Computed values

[TPSS] Cr3Ge [Pm-3n]: theoretical band gap = 0.00 eV [measured: band gap = 0 eV (A15, a metal, no gap)]
[r2SCAN+D3(BJ)] S4Se2Sn3 [C2/m], two-dimensional crystal, 1 ML: theoretical band gap = 1.36 eV
[sX-LDA] LiN3 [R-3m], (11-20) surface plane, 4.9 Å slab: theoretical band gap = 4.51 eV
[MS-B86bl] LaPt4 [I4/mmm]: theoretical band gap = 0.00 eV
[DFT (r2SCAN)] Cs2CuI6Mn [I4/mmm] (remark: doubtful: the gap is so narrow that the bands may be crossed or inverted): theoretical band gap = 0.14 eV
[HSE12] VMoN [P4/nmm]: theoretical band gap = 0.00 eV
[hybrid DFT (HSE06)] β-CN2Sr, (10-10) surface plane, 3.4 Å slab: theoretical band gap = 2.21 eV
[hybrid DFT (HSE06)] Al2As3Ga2P [Pmm2]: theoretical band gap = 1.98 eV
[SG4] GeNb3Si2Ti3 [P-62m], (10-10) surface plane, 5.9 Å slab: theoretical band gap = 0.00 eV
[hybrid DFT (HSE06)] F4Ir [Fdd2], (100) surface plane, 9.4 Å slab: theoretical band gap = 0.71 eV
[DFT (r2SCAN)] Ag4Se5Si2Te [Cm]: theoretical band gap = 0.30 eV
[hybrid DFT (HSE06)] Al2S3 [C2/m], (100) surface plane, 7.4 Å slab: theoretical band gap = 2.69 eV [measured: bulk Al2S3 (P61): band gap = 4.1 eV]
[B1WC] As2BiLi12P [Imm2]: theoretical band gap = 0.98 eV
[GLLB-SC] BeS3SeZn3 [R3m]: theoretical band gap = 3.93 eV
[GW (G0W0@HSE06)] Ag4Cd2GeS8Sn [Pm]: theoretical band gap = 1.76 eV
[DFT (PBEsol)] Ge2Y3 [P4/mbm], (100) surface plane, 3.8 Å slab: theoretical band gap = 0.00 eV